Calculated properties

Q: What does MACE-MPA-0 (machine-learned potential) give for a neutral missing cobalt atom (VCo) (9-fold site) in NbCo2Te3 (P2_1/m) (24-site supercell, all Δμ = 0 relative to the elemental phases) (remark: doubtful: it includes the strain energy of another functional's geometry)?
A: The E_form is 0.6 eV.

Q: What does rev-vdW-DF2 give for a neutral missing zirconium atom (VZr) in ZrSnS2Te2 (P-3m1) (24-site supercell, all Δμ = 0 relative to the elemental phases)?
A: The E_form is 5.5 eV.

Task: estimate the MEAM (force field) result for a neutral Rh vacancy in Rh (Fm-3m) (27-atom cell, from the pure elements).
Answer: E_form 2.7 eV
When Rh (Fm-3m) is measured, the vacancy formation energy is 1.71 eV.

Q: What does DFT-PBEsol give for a neutral missing molybdenum atom (VMo) (site 2 of 3) in Mo7Ag (P4/mmm) (32-atom supercell, Mo-rich conditions)?
A: The E_form is 3.1 eV.

Q: What does PET-OMAD-S (machine-learned potential) give for a neutral potassium self-interstitial (K_i) in K8Na3Tl13 (R-3m) (24-site supercell, all Δμ = 0 relative to the elemental phases)?
A: The E_form is 0.9 eV.

Task: estimate the DFT-r2SCAN result for a neutral missing gold atom (VAu) (8-fold site) in Ca4RhAu3 (R-3m) (32-site supercell, all Δμ = 0 relative to the elemental phases) (remark: doubtful).
Answer: E_form 1.2 eV

Task: estimate the DFT-HSE06 result for a neutral zirconium-on-nickel antisite (ZrNi) (4-fold site) in Zr4Ni7Ge6 (Im-3m) (34-site supercell, all Δμ = 0 relative to the elemental phases) (remark: doubtful: it includes the strain energy of another functional's geometry).
Answer: E_form 2.0 eV

Q: What does DFT-r2SCAN give for a neutral missing cobalt atom (VCo) in RuRh2Co (P4/mmm) (32-site supercell, all Δμ = 0 relative to the elemental phases)?
A: The E_form is 1.7 eV.

Q: What does DFT-HSE06 give for a neutral indium-on-gallium antisite (InGa) (site 1 of 3) in ScIn2Ga3N6 (Cm) (36-site supercell, all Δμ = 0 relative to the elemental phases) (remark: doubtful: it includes the strain energy of another functional's geometry)?
A: The E_form is 1.2 eV.

Q: What does DFT (LDA) give for a neutral cobalt-on-nickel antisite (CoNi) (site 4 of 5) in Co3Ni5 (Pmm2) (32-atom supercell, Co-rich conditions) (remark: doubtful: it includes the strain energy of another functional's geometry)?
A: The E_form is 0.0 eV.

Q: What does r2SCAN+rVV10 give for a neutral missing nitrogen atom (VN) (site 5 of 7) in ScGa3Al3N7 (Cm) (42-site supercell, all Δμ = 0 relative to the elemental phases) (remark: doubtful: it includes the strain energy of another functional's geometry)?
A: The E_form is 4.4 eV.

Task: estimate the r2SCAN+D3(BJ)+SOC result for a neutral Ba interstitial in BaMg8Al4 (I4/mmm) (52-atom cell, from the pure elements) (remark: doubtful: it includes the strain energy of another functional's geometry).
Answer: E_form 2.8 eV